Compound & Symmetry & System & Method & Remark & Result \\
\hline
RuTi & Pm-3m & Nb on Ru's site & RPBE on r2SCAN geometries & not checked against measurements & solution energy (against bulk Nb and bulk Ru) 1.59 eV \\
Ru$_{2}$Al$_{3}$ & #139 & calcium dopant on an aluminum site (CaAl), most favorable crystallographically distinct site & r2SCAN meta-GGA & not checked against measurements & solution energy (against bulk Ca and bulk Al) 3.12 eV \\
RuSi (ruthenium monosilicide) & #221 & rhodium dopant on a ruthenium site (RhRu) & PBEsol on r2SCAN geometries & not checked against measurements & solution energy (against bulk Rh and bulk Ru) 0.19 eV \\
TaN (tantalum(III) nitride) & #189 & germanium dopant on a nitrogen site (GeN), chemical potentials bounded by the elemental phases or spontaneous vacancy formation, competing compounds not considered & r2SCAN meta-GGA & not checked against measurements; may not be converged with the cell's size & solution energy (Ta-rich, Ge from bulk Ge) 4.61 eV; solution energy (N-rich, Ge from bulk Ge) 7.31 eV \\
an extra W atom in amorphous TiO2 & - & charge +6, Fermi level at mid-gap, mean over cells' lowest sites & PBEsol on r2SCAN geometries & not checked against measurements; a learned potential made the glass & solution energy (against bulk W) -5.47 eV; solution energy (against a free W atom) -14.62 eV \\
ZrSi$_{2}$ (zirconium disilicide) & #63 & germanium interstitial defect ($\mathrm{Ge_{i}}$) & r2SCAN meta-GGA & not checked against measurements; it pushes an atom of Si off its site & solution energy (against bulk Ge) 3.28 eV \\
Ag (metallic silver) & #225 & lithium on a lattice site (LiAg) & RPBE on r2SCAN geometries & not checked against measurements & solution energy (against bulk Li) -0.58 eV \\
interstitial Sb in amorphous La$_{2}$O$_{3}$ & - & +5 charge state, Fermi level at the middle of the gap, averaged over supercells using the most stable site in each & r2SCAN+rVV10 on r2SCAN geometries & not checked against measurements; a learned potential made the glass; charge or spin leaves the guest in some cells; an electronic state is unsure; the glass settled further in some cells & solution energy (against bulk Sb) 1.32 eV; solution energy (against a free Sb atom) -1.47 eV \\
an extra Ru atom in amorphous GeSe & - & charge +4, Fermi level at mid-gap, mean over cells' lowest sites & HSE06 on r2SCAN geometries & not checked against measurements; a learned potential made the glass; charge or spin leaves the guest in some cells & solution energy (against a free Ru atom) -4.45 eV \\
MoC (molybdenum monocarbide) & #187 & tin interstitial defect ($\mathrm{Sn_{i}}$) & RPBE on r2SCAN geometries & not checked against measurements; it pushes an atom of C off its site & solution energy (against bulk Sn) 11.28 eV \\
added rhodium atom in borosilicate glass with B:Si = 4:15 & - & +2 charge state, Fermi level at the middle of the gap, averaged over supercells using the most stable site in each & r2SCAN+rVV10 on r2SCAN geometries & not checked against measurements; the glass is a bond-switching model & solution energy (against bulk Rh) 6.41 eV; solution energy (against a free Rh atom) 0.62 eV \\
AuAl$_{2}$ (gold dialuminide) & #225 & rhodium dopant on a gold site (RhAu), chemical potentials bounded by the elemental phases or spontaneous vacancy formation, competing compounds not considered & PBEsol on r2SCAN geometries & not checked against measurements & solution energy (Au-rich, Rh from bulk Rh) -0.79 eV; solution energy (Al-rich, Rh from bulk Rh) -2.14 eV \\
MoP & P-6m2 & Ti on Mo's site & PBEsol on r2SCAN geometries & not checked against measurements & solution energy (against bulk Ti and bulk Mo) -0.92 eV \\
interstitial Sb in amorphous Si$_{3}$N$_{4}$ & - & +2 charge state, Fermi level at the middle of the gap, averaged over supercells using the most stable site in each & DD-PBE0 on r2SCAN geometries & not checked against measurements; a learned potential made the glass; the guest binds to a flaw of the glass in some cells & solution energy (against a free Sb atom) 1.29 eV \\
MoSi2 & I4/mmm & Nb on Si's site & RPBE on r2SCAN geometries & not checked against measurements; may not be converged with the cell's size & solution energy (against bulk Nb and bulk Si) 2.37 eV \\
RhSi & Pnma & Y on Rh's site & optB86b-vdW on r2SCAN geometries & not checked against measurements; may not be converged with the cell's size & solution energy (against bulk Y and bulk Rh) 2.35 eV \\
Au (gold) & #225 & potassium on a lattice site (KAu) & PBEsol on r2SCAN geometries & not checked against measurements & solution energy (against bulk K) 0.89 eV \\
ZrC & Fm-3m & Ta on Zr's site, rich limits set by the pure elements or spontaneous vacancies, ignoring other compounds & RPBE on r2SCAN geometries & not checked against measurements & solution energy (Zr-rich, Ta from bulk Ta) -0.80 eV; solution energy (C-rich, Ta from bulk Ta) -1.67 eV \\
an extra Co atom in amorphous Y2Si2O7 & - & charge 0, mean over cells' lowest sites & DD-PBE0 on r2SCAN geometries & not checked against measurements; a learned potential made the glass; the glass settled further in some cells & solution energy (against a free Co atom) -0.43 eV \\
TiB$_{2}$ (titanium diboride) & #191 & bismuth dopant on a titanium site (BiTi) & optB86b-vdW on r2SCAN geometries & not checked against measurements; may not be converged with the cell's size & solution energy (against bulk Bi and bulk Ti) 10.51 eV \\
an extra Sc atom in organosilicate glass (SiCOH) with two methyl groups to three Si & - & charge +1, Fermi level at mid-gap, mean over cells' lowest sites & PBEsol on r2SCAN geometries & not checked against measurements; the glass is a bond-switching model & solution energy (against bulk Sc) -0.32 eV; solution energy (against a free Sc atom) -4.86 eV \\
W_i in a-SiCN:H ([H] = 39 at.%) & - & +1 charge state, Fermi level at the middle of the gap, averaged over supercells using the most stable site in each & PBEsol on r2SCAN geometries & not checked against measurements; the glass is a bond-switching model & solution energy (against bulk W) 4.33 eV; solution energy (against a free W atom) -4.82 eV \\
VN (vanadium(III) nitride) & #187 & tin dopant on a vanadium site ($\mathrm{Sn_{V}}$) & RPBE on r2SCAN geometries & not checked against measurements & solution energy (against bulk Sn and bulk V) 6.50 eV \\
TiSi$_{2}$ (titanium disilicide) & #70 & rhenium dopant on a silicon site (ReSi) & PBEsol on r2SCAN geometries & not checked against measurements & solution energy (against bulk Re and bulk Si) 1.91 eV \\
IrSi (iridium monosilicide) & #62 & copper dopant on an iridium site (CuIr), chemical potentials bounded by the elemental phases or spontaneous vacancy formation, competing compounds not considered & r2SCAN meta-GGA & not checked against measurements & solution energy (Ir-rich, Cu from bulk Cu) 0.81 eV; solution energy (Si-rich, Cu from bulk Cu) -0.66 eV \\
Ni$_{2}$Si (dinickel silicide) & #62 & antimony dopant on a nickel site (SbNi), most favorable crystallographically distinct site & optB86b-vdW on r2SCAN geometries & not checked against measurements & solution energy (against bulk Sb and bulk Ni) 4.18 eV \\
TaSi2 & P6222 & Y on Si's site & RPBE on r2SCAN geometries & not checked against measurements & solution energy (against bulk Y and bulk Si) 3.01 eV \\
NbB$_{2}$ (niobium diboride) & #191 & rhenium interstitial defect ($\mathrm{Re_{i}}$) & PBEsol on r2SCAN geometries & not checked against measurements; it pushes an atom of B off its site & solution energy (against bulk Re) 8.94 eV \\
an extra Ni atom in amorphous HfAl2O5 & - & charge 0, mean over cells' lowest sites & r2SCAN meta-GGA & not checked against measurements; a learned potential made the glass & solution energy (against bulk Ni) 1.89 eV; solution energy (against a free Ni atom) -2.70 eV \\
Zr (zirconium) & #194 & F trapped at a vacancy, F coordinated by 5 Zr, vacancy formation energy included, F from HF releasing H$_{2}$ & r2SCAN meta-GGA & not checked against measurements & solution energy (without zero-point energy) 0.32 eV; solution energy (with zero-point energy) 0.26 eV \\
Ni2Al3 & P-3m1 & K on Al's site, the lowest of the inequivalent sites & r2SCAN meta-GGA & not checked against measurements & solution energy (against bulk K and bulk Al) 5.45 eV \\
NbN (niobium(III) nitride) & #187 & iridium interstitial defect ($\mathrm{Ir_{i}}$) & optB86b-vdW on r2SCAN geometries & not checked against measurements & solution energy (against bulk Ir) 11.18 eV \\